1. Y2HfGa2 (space group P4/mbm), (100) surface, 14.5 Å film: PBEsol surface energy 1.7 J/m^2